Calculated properties

Formula & Theory & Remark & Length of the breaking Rh-C bond in the transition state [Å] & TS imaginary mode frequency with a frozen slab (absolute value) [cm⁻¹] & Transition-state net Bader charge of the adsorbate [e] & ZPVE correction to the forward barrier height [eV] \\
\hline
the reaction RhCp(CO)2* → Rh(CO)2* + (Cp)* on Rh(111) & rev-vdW-DF2 & it probably has a faster way to split; DFT didn't follow the whole path & 2.20 & 64 & -0.17 & -0.07 \\